First-principles data

PBE+U run on orthorhombic Ti2ZrPb3O9 in Cmm2, +6.75% [010]/[100] shear strain finished: conduction-band effective mass = 0.34 m_0
DFT (LDA) run on orthorhombic Ge2SSe in Pmn21, -1.5% biaxial strain in (010), no Poisson relaxation finished: conduction-band effective mass = 0.26 m_0
DFT-PBE run on rhombohedral Sn3SiO8 in R-3, uniaxial strain ε = +3% along [11-20] finished: conduction-band effective mass = 0.14 m_0
DFT-PBEsol run on orthorhombic AlGa3P4 in Amm2, under an applied pressure of 6 GPa (remark: doubtful) finished: conduction-band effective mass = 0.40 m_0
DFT (r2SCAN) run on Sc2Ti2O7 in C2/m, +1.5% biaxial strain in the (010) plane finished: conduction-band effective mass = 3.42 m_0
DFT-PBEsol run on cubic titania (TiO2) in Fd-3m, under biaxial strain of +2.4% in the (001) plane finished: conduction-band effective mass = 0.96 m_0 [experiment: unstrained TiO2 (anatase, I41/amd): electron mass 1 m_e (smallest effective mass, slightly oxygen-deficient)]
DFT-PBEsol run on orthorhombic AlGaP2 in Pmc21, uniaxial strain ε = -1.2% along [001] finished: conduction-band effective mass = 0.31 m_0
r2SCAN+D3(BJ) run on α-BeCl2 in Ibam, +1.2% biaxial strain in the (001) plane finished: conduction-band effective mass = 0.64 m_0
DFT-PBE run on rhombohedral AlSc3O6 in R3, lattice parameters set to AlIn3O6 values (remark: doubtful) finished: conduction-band effective mass = 3.01 m_0
DFT (r2SCAN) run on trigonal GeBi3SbSe7 in P3m1 finished: conduction-band effective mass = 0.16 m_0
DFT-PBEsol run on tetragonal Al3YLa2O9 in P4/mmm, under biaxial strain of -0.75% in the (001) plane finished: conduction-band effective mass = 0.49 m_0
revPBE run on monoclinic Rb3CsSe6 in Cm finished: conduction-band effective mass = 0.50 m_0